Calculated properties

Compound	System	Theory	Mean Mo-S bond length between it and the substrate before the kick [Å]	Mean Mo-O bond length between it and the substrate before the kick [Å]	net Bader charge of the kicked molybdenum atom prior to recoil [e]	pre-recoil average Bader net charge of the oxygen atoms bonded to it [e]	pre-recoil average Bader net charge of the sulfur atoms bonded to it [e]
O-substituted monolayer MoS2 (8.6 O per nm² on S sites)	recoil ejection of Mo from the surface, outward kick perpendicular to the surface on the Mo atom (3 Mo-S plus 3 Mo-O surface bonds, 1.63 Å below the top atom), 1.40 nm² supercell at 0 K	r²SCAN	2.41	2.12	1.48	-0.95	-0.53